First-principles data

formula & case & theory & remark & nuclear quadrupole coupling constant C_Q of ²H [MHz] & asymmetry parameter η of the electric field gradient tensor \\
\hline
melt-quenched amorphous InGaZnO$_4$ (quench rate 270 K/ps) & H atom (of a hydroxyl; nearest O at 0.990 and 1.85 Å; its O has Zn at 1.96 Å (which has 4 O), Zn at 1.99 Å (4 O), Zn at 2.16 Å (5 O)) at an O vacancy holding two H (charge +2; as one H on metal and a hydroxyl; the missing O was bonded to 2 Ga and 1 Zn; nearest metals Ga at 1.8 Å, Zn at 1.9 Å, Ga at 2.4 Å, In at 2.8 Å and Zn at 3.6 Å) & HSE06 on r2SCAN geometries & such values missed their lab check, which had only other elements; a learned potential made the glass; includes a lasting rearrangement of the glass & 0.221 & 0.02 \\